TiZrO4 (space group P21/c)
functional: GGA-PBEsol
average bond length from Ti to its 6 closest atoms: 1.973 Å